First-principles data

β-silicon nitride, C(N), N(2c, C₃ axis) site, charge +1, C displaced off the lattice site, without free-carrier scattering, 1e20 cm⁻³ defects, averaged over directions by PBEsol (partly with r2SCAN force constants) + T-matrix and Boltzmann transport (remark: the same calculation in r2SCAN missed its lab check on dopants that give free carriers; the defect's scattering is probably a little low; this method makes the pure crystal's conductivity far too high) => additional thermal resistivity at 300 K 2.8 m K/kW